Computed values

Compound & Symmetry & experiment & Theory & Result \\
\hline
Cr2OF5 & C2 & - & r2SCAN+U & density 3.96 g/cm3; ΔE vs. competing phases 55 meV atom⁻¹ \\
rhodium telluride (Rh2Te) & Fm-3m & - & GGA-PBE & density 9.97 g/cm3; ΔE vs. competing phases 55 meV atom⁻¹; cohesion energy 4.78 eV/atom; electronic density of states at the Fermi level N(EF) 0.87 per eV per atom \\
sodium cobalt fluoride (NaCoF4) & P21/c & - & r2SCAN+U & density 3.50 g/cm3; ΔE vs. competing phases -28 meV atom⁻¹ \\
CNBr3 & Pnma & - & r2SCAN+D4 & density 3.17 g/cm3; ΔE vs. competing phases 367 meV atom⁻¹ \\
Ag2B4O7 & P-6 & - & r2SCAN+rVV10 & density 4.82 g/cm3; ΔE vs. competing phases 57 meV atom⁻¹; cohesion energy 5.97 eV/atom \\
TiF2 (titanium difluoride) & Fm-3m & TiF2 (phase not stated): density = 3.79 g/cm³ (powder, 298 K) & r²SCAN & density 4.21 g/cm3; ΔE vs. competing phases 51 meV atom⁻¹; cohesion energy 5.36 eV/atom \\
SrCu2SnSe4 (copper strontium tin selenide) & Ama2 & - & r²SCAN & density 5.36 g/cm3; ΔE vs. competing phases 26 meV atom⁻¹; cohesion energy 3.70 eV/atom \\
Cs3CuCl2F3 & P-1 & - & r²SCAN & density 3.81 g/cm3; ΔE vs. competing phases 37 meV atom⁻¹; cohesion energy 3.51 eV/atom \\